DFT results

When trigonal Ba1 O8 Ti1 V2 (P-3m1, no. 164) is calculated with PBEsol, the bulk modulus B is 76 GPa.
We ran r²SCAN+rVV10 on orthorhombic Ag1 Ru1 (Pmma, no. 51) and found that its calculated bandgap is 0.00 eV.
We ran r2SCAN on orthorhombic Sc2 Te4 Ti1 (Cmmm, no. 65) and found that its total magnetic moment per atom is 0.21 μB per atom.
When trigonal Ag1 Bi1 F6 Hg1 (P3, no. 143) is calculated with r2SCAN (remark: without LO-TO splitting), the ω<sub>max</sub>(Γ) is 393 cm⁻¹.
We ran LDA on monoclinic Al3 Bi1 In4 P6 (Cm, no. 8) (remark: doubtful: it includes the strain energy of another functional's geometry) and found that its formation energy per atom is -0.27 eV per atom.
We ran PET-OMat-S+D3(BJ) (machine-learned potential) on rhombohedral cesium hexafluorobromate (CsBrF<sub>6</sub>) (R-3m, no. 166) (+2.25% biaxial strain in the (11-20) plane, other dimensions held) and found that its E(ε) − E(0) is 1.533 meV atom⁻¹ and its mean in-plane stress (negative in compression) is 0.500 GPa.
When tetragonal Al4 Ni5 Ti1 (P4/mmm, no. 123) (on the lattice of ScNi5Al4) is calculated with r2SCAN, the mean density of states in a window of roughly ±0.2 eV centred on E<sub>F</sub> is 0.641 states/eV per atom.
We ran PBEsol on Mg2CdZn3Te6 (P3m1) and found that its formation energy per atom is -0.52 eV per atom.
When monoclinic In4 S3 Se1 (Cm, no. 8) (-0.5% biaxial strain in the (100) plane) is calculated with rVV10, the calculated bandgap is 0.32 eV.
When triclinic Cd2 P1 Pb1 Sb3 Sn1 (P1, no. 1) is calculated with PBEsol, the cell length a is 6.348 Å, the cell parameter along the b axis is 6.422 Å, the unit-cell edge length c is 7.752 Å, the ρ is 6.065 g/cm³ and the average nearest-neighbor distance is 2.651 Å.
When orthorhombic Mn1 Nb2 Ta1 (Immm, no. 71) is calculated with r²SCAN+rVV10, the mean density of states in a window of roughly ±0.2 eV centred on E<sub>F</sub> is 0.567 states/eV per atom and the Fermi-surface average of v<sub>F</sub> is 5.358 10⁵ m/s.
We ran PBEsol on cubic Hf1 Mg1 Pt1 Ru1 (F-43m, no. 216) (remark: doubtful) and found that its polarization-averaged intraband plasma energy is 2.446 eV.
When ThCr2Si2-type SrCo<sub>2</sub>Si<sub>2</sub> (-1% biaxial strain in the (001) plane) is calculated with r2SCAN, the strain perpendicular to the (001) plane is 1.472 %.
When rhombohedral Ba1 Br1 Cl1 (R-3m, no. 166) is calculated with HSE06, the minimum optical phonon frequency ω<sub>min</sub> at the Γ point (imaginary modes negative) is 45.97 cm⁻¹.
We ran rev-vdW-DF2 on triclinic Hf1 S2 Se2 Te1 (P-1, no. 2) (remark: doubtful: it includes the strain energy of another functional's geometry) and found that its formation energy per atom is -0.76 eV per atom.
We ran r2SCAN on tetragonal Mo2 Ti3 (I4/mmm, no. 139) and found that its ρλ along the c-axis is 8.247 10⁻¹⁶ Ω m².
When monoclinic Cd1 O5 Si1 Sn1 (C2/c, no. 15) (-1.6% uniaxial strain along [001]) is calculated with r2SCAN, the E(ε) − E(0) is 1.845 meV atom⁻¹ and the tension-positive uniaxial stress is -3.050 GPa.
When orthorhombic Ga1 N3 Sc2 (Pmmm, no. 47) (on the lattice of Sc2InN3) is calculated with HSE06, the calculated bandgap is 1.64 eV.
We ran r2SCAN on monoclinic Ba2 La1 Nb1 O6 (C2/m, no. 12) (+2% uniaxial strain along [010]) and found that its maximum distance from Nb to its first-shell neighbors is 2.012 Å and its average Poisson strain is -0.557 %.
When TlSbTeO6 (P312) (+2% biaxial strain in the (0001) plane) is calculated with MACE-MPA-0 (machine-learned potential), the V/N is 17.7 Å³ per atom.
We ran SCAN on tetragonal In1 Ir1 Rh1 Ti1 (I-4m2, no. 119) (-1% biaxial strain in the (001) plane) and found that its mean density of states in a window of roughly ±0.2 eV centred on E<sub>F</sub> is 0.281 states/eV per atom and its Fermi-surface average of v<sub>F</sub> is 6.878 10⁵ m/s.
When tetragonal As2 Ba1 Pt2 (I4/mmm, no. 139) is calculated with PBEsol, the V/N is 20.9 Å³ per atom.
We ran PBEsol on Sc2ZrIn (P4/mmm) (+1% biaxial strain in the (001) plane) and found that its V/N is 22.4 Å³ per atom.
We ran r²SCAN+D3(BJ)-ATM+SOC on trigonal C5 Si3 Ti1 W1 (P3m1, no. 156) and found that its V/N is 11.3 Å³ per atom.
We ran PET-OMat-S (machine-learned potential) on tetragonal La2 Pt1 (I4/mcm, no. 140) and found that its elastic stiffness constant C<sub>44</sub> is 6.77 GPa, its polycrystalline Poisson's ratio ν (Hill average) is 0.382, its polycrystalline P-wave velocity is 2.870 km/s, its v<sub>t</sub> (polycrystal) is 1.254 km/s and its Debye temperature from elastic wave velocities is 136.9 K.
We ran HSE06 on monoclinic Ge1 Sn1 (Cm, no. 8) (on the lattice of AlGe) and found that its calculated bandgap is 0.00 eV.
We ran optB86b-vdW on tetragonal Cu1 Hf3 Rh2 (P4/mmm, no. 123) and found that its mean density of states in a window of roughly ±0.2 eV centred on E<sub>F</sub> is 0.731 states/eV per atom.
We ran r2SCAN on In3GaP2Sb2 (Cm) (at 3 GPa) and found that its maximum distance from In to its first-shell neighbors is 2.769 Å and its relative volume change is -4.722 %.
When BaSrBiF (P4/nmm) is calculated with r2SCAN, the minimum optical phonon frequency ω<sub>min</sub> at the Γ point (imaginary modes negative) is 30.22 cm⁻¹.
We ran HSE06 on rhombohedral Hg1 Mg2 Te5 Zn2 (R3m, no. 160) (+6.75% shear strain between [0001] and [11-20]) (remark: without LO-TO splitting) and found that its ω<sub>max</sub>(Γ) is 281 cm⁻¹.
When orthorhombic As1 Br1 Cl1 Cu1 Li4 (Imm2, no. 44) is calculated with r2SCAN, the formation energy per atom is -1.08 eV per atom.
When tetragonal Cs2 I4 Se1 (I4/mmm, no. 139) is calculated with HSE06, the calculated direct gap E<sub>g</sub>,dir is 2.625 eV.